rhombohedral ZrTiO4 in R-3m
functional: GGA-PBEsol
V/N: 9.9 Å3/atom

monoclinic MnTi2Ca2O8 in C2/m
functional: GGA-PBEsol
calculated electronic band gap: 1.83 eV